DFT results

With ωB97M-V with measured sublimation enthalpies, we obtain for the reaction 5 Zn(C2H5)2(g) + MoF5(g) → Mo(s) + 5 Zn(C2H5)F(g) + 5 C2H4(g) + 5/2 H2(g) (remark: this method missed its lab check) a 298 K reaction enthalpy of 0.78 eV.